Computed values

compound, symmetry, method, magnetic moment [μB/atom]
MnAgAuAl, F4̄3m, DFT-r2SCAN, 1.0
ScCoZn₁₁, C2/m, DFT-r2SCAN, 0.0
LaZnIn, P6₃/mmc, DFT-r2SCAN, 0.0
Ba₃LaMg₄, P4/mmm, DFT-r2SCAN, 0.0
RbTiVBr6, C2/c, r2SCAN+U+rVV10, 0.4
CeCuOSe, P4/nmm, DFT-r2SCAN, 0.2
CuHgGeF₆, C2, DFT-r2SCAN, 0.1
Ce₂Ru₂In₃, Pnma, DFT-r2SCAN, 0.0